DFT results

Within RPBE + harmonic transition-state theory on rescaled r2SCAN geometries and vibrations, oxygen interstitial migration in Pt (space group Fm-3m, No. 225) (under 1 bar of O2, as if the solution stayed dilute and no compound formed) (remark: the same calculation in r2SCAN missed its lab check on diffusivities; run without spin, though r2SCAN would give the crystal moments) is found to have a log10 P (permeability in atoms/m/s, T = 100 °C) of -25.7, a log10 P (permeability in atoms/m/s, T = 400 °C) of -6.1 and a log10 P (permeability in atoms/m/s, T = 800 °C) of 3.1.

Within r2SCAN, an O atom (bonded to 2 In and 1 Ga; 3.66 Å from the defect) at an O vacancy holding two H (charge +2; as one H on metal and a hydroxyl; the missing O was bonded to 2 Ga and 1 Zn; nearest metals Ga at 1.9 Å, Ga at 1.9 Å, Zn at 2.6 Å, In at 3.6 Å and Ga at 3.8 Å) in reduced-density amorphous InGaZnO<sub>4</sub> (ρ = 5.24 g cm⁻³) (remark: such values missed their lab check; a learned potential made the glass) is found to have a ¹⁷O quadrupole coupling constant (C_Q) of 5.50 MHz and an electric field gradient asymmetry parameter of 0.52.

The band of the antisymmetric Mo-O stretch of O bonded to Mo (one mode per cell) at the reacting site after the step Ge-H* + MoO2Cl2 → Ge-MoO2Cl* + HCl on Ge(100)-(2×1):H with one H bonded to each Ge of every dimer (1.3 nm² cell) was studied in rev-vdW-DF2 (remark: the product may have lower forms), where its harmonic frequency equals 938 cm^-1.

Within optB88-vdW//rev-vdW-DF2, the bond scission of adsorbed HCOO that gives HCO* and O* on nickel (111) (remark: the same calculation in rev-vdW-DF2 missed its lab check) is found to have a reaction barrier measured from the adsorbed reactant of 1.09 eV.

Within rev-vdW-DF2, Co/Si-terminated CoSi(100) with one Co atom 3.0 Å below the surface replaced by Ag (remark: this method missed its lab check on pure metals) is found to have an E<sub>segr</sub> from a like site at 4.3 Å depth to this site (negative if exothermic) of -0.28 eV.

The H<sub>i</sub>–N<sub>i</sub> pair in monoclinic HfO<sub>2</sub> (space group P2<sub>1</sub>/c, No. 14) (net spin 0 μB at charge 0 and 1 μB at charge -1) was studied in DD-r2SCAN (remark: a lower electronic state was found; one charge is never the lowest (negative U); the host also self-traps holes; such values missed their lab check), where its vertical optical emission energy, defect to valence band, charge -1 before capture equals 1.17 eV.

Within rev-vdW-DF2, the formation of CH<sub>3</sub>* and OH* from CH<sub>3</sub>OH* on (10-11)-oriented hexagonal MoSi<sub>2</sub> with a terminating Si layer (remark: not checked against measurements) is found to have a reaction energy at infinite separation of the adsorbed species of -1.72 eV.

a 4-atom Pt cluster on bare α-Al2O3(0001) (lowest flat-lying form) was studied in r2SCAN+rVV10 (remark: the flat form isn't level), where its shortest Pt-Pt distance in the cluster equals 2.46 angstrom, its shortest bond length to surface O equals 2.13 angstrom, its sum of the Bader charges of the cluster atoms equals -0.59 e, its net spin magnetisation of the cluster by Hirshfeld partitioning equals 0.0 μB and its energy to detach the cluster from the support with its shape held frozen (positive if bound) equals 5.97 eV.

Pd migration by the vacancy mechanism in NiAl (space group Pm-3m) (on Ni's site, paired with a vacancy of Ni) was studied in RPBE on r2SCAN geometries (remark: not checked against measurements; an upper bound; activation energies built on it missed their lab check), where its migration barrier in all three dimensions equals 2.37 eV and its energy of the highest solute–vacancy exchange transition state above the lowest-energy solute–vacancy pair equals 2.21 eV.

Within r2SCAN-D4//ωB97X-D3(BJ), the gas-phase ion-pair formation e⁻ + InCl2(OtBu) → InCl2⁻ + OtBu⁺ (rearranged) + e⁻ (remark: not checked against measurements) is found to have a reaction threshold energy from thermochemistry at 0 K of 5.56 eV.

A C atom (in C6H18HfN3; bonded to 3 H and N; one of 6 alike) of the adsorbed product of the step Hf(NMe2)4 → Hf(NMe2)3* + NMe2* on pristine TiN(100) (coverage 0.86 per nm²) was studied in RPBE ΔSCF on r2SCAN+rVV10 geometries (remark: its lab check passed, but had no case like this; the program warned about the relaxation's electronic state; the product may have lower forms; the hole is probably overscreened in this small cell), where its C 1s core-level binding energy relative to E<sub>F</sub> (calibrated against one experimental peak) equals 286.59 eV.

a substitutional nitrogen impurity (N_O) in amorphous In-Ga-Zn-O of composition In:Ga:Zn = 1:3:2 (at an O site originally bonded to Ga at 1.89 Å, Zn at 1.99 Å, Zn at 1.99 Å, Zn at 2.00 Å, Fermi level at the conduction band minimum, against ½N2 and ½O2) was studied in HISS (remark: a learned potential made the glass; not checked against measurements, and a related check on crystals missed; a single hole may be bound too weakly; one site in one model), where its E<sub>f</sub> (q = 0) equals 5.24 eV.

Within r2SCAN, Cr substituting for Ru at the (112) antiphase boundary in RuAl (space group Pm-3m, No. 221) (with a shift of 1/2[11-1], after sliding sideways from the ideal structure) (remark: not checked against measurements) is found to have a ΔE<sub>seg</sub> (site adjacent to the fault plane, nearest position, negative = segregation favored) of -0.490 eV.

the gas-phase reaction GeCl3(O2CH) → GeCl3 + O2CH was studied in a collision-limit estimate on PBE0-D3(BJ) (remark: not checked against measurements), where its log₁₀ of the upper-bound high-pressure-limit rate coefficient in s⁻¹ at 200 °C equals -18.5, its log₁₀ of the upper-bound high-pressure-limit rate coefficient in s⁻¹ at 300 °C equals -11.9 and its log₁₀ of the upper-bound high-pressure-limit rate coefficient in s⁻¹ at 400 °C equals -7.3.

pseudomorphic Ag on bare TiC(100) was studied in rev-vdW-DF2 (remark: the same calculation in r2SCAN+rVV10 missed its lab check on wetting), where its energy per atom to add ML 1, referenced to strain-free bulk metal (negative if wetting) equals 0.42 eV, its formation energy per atom of monolayer 2 relative to the unstrained bulk metal equals -0.37 eV, its formation energy per atom of monolayer 3 relative to the unstrained bulk metal equals 0.07 eV, its first-monolayer wetting energy per unit area relative to the bulk metal (negative = wetting) equals 0.72 J/m² and its cohesive energy per atom of the first monolayer on the substrate, including film–substrate bonding, vs. free atoms (positive = bound) equals 2.35 eV.

The Si<sub>La</sub>–H<sub>i</sub> pair in A-La<sub>2</sub>O<sub>3</sub> (in its lowest form at each charge) was studied in DD-r2SCAN (remark: not checked against measurements), where its defect relaxation volume for q = 0 equals -1.4 Å3, its slope of the defect formation energy versus biaxial strain in the (001) plane (tensile positive) for charge state 0 equals 208 meV/%, its lowest slope of formation energy vs. tensile strain among defect orientations, uniaxial stress along [100], charge 0 equals 16 meV/% and its strain derivative of the defect formation energy for uniaxial stress along [100] (tensile strain positive), charge state 0, maximum over defect orientations equals 52 meV/%.